First-principles data

Within RPBE//rev-vdW-DF2, the reaction Ru(EtCp)(dmpd)* + O* → Ru(dmpd)* + cyclo[C(CH2CH3)(O)CHCHCHCH]* on Ru(0001) precovered with 7.5 O per nm² (1.59 nm² cell, dmpd: 2,4-dimethylpentadienyl) (remark: the path may rise further; only an estimate, as no saddle converged) is found to have an activation energy relative to the separately adsorbed reactants of 2.54 eV. Within rev-vdW-DF2, the CHCHO + O → CCHO + OH reaction with all species adsorbed on Mo(321) (remark: this method missed its lab check) is found to have an activation energy relative to the separately adsorbed reactants of 1.11 eV. Within optB88-vdW//rev-vdW-DF2, the reaction TiCpCl3* + Al* → TiCpCl2* + AlCl* on Al-terminated Al3Ti(110) (remark: the same calculation in rev-vdW-DF2 missed its lab check; a lower path, on which other bonds change too, may exist; a lower minimum lies just before the saddle) is found to have an activation energy relative to the separately adsorbed reactants of 0.48 eV. Within RPBE//rev-vdW-DF2, the reaction of adsorbed cyclo[CH(O)CH2CHCHCHCH2CH2CH] with adsorbed O to adsorbed cyclo[CH(O)CH2CHCHCHCHCH2CH] and OH on Cu(111) is found to have an activation energy relative to the separately adsorbed reactants of 0.61 eV.